DFT results

Hf2Zr2Ta3NbSn4 in C2, No. 5
functional: PBEsol
volume per atom: 21 Å³/atom

Cd2GePbAs4 in Fmm2, No. 42
functional: r2SCAN
volume per atom: 28 Å³/atom

V7Fe6 in R-3m, No. 166
functional: PBEsol
volume per atom: 12 Å³/atom

MgLu2TiO6 in R-3, No. 148
functional: r2SCAN+rVV10
volume per atom: 11 Å³/atom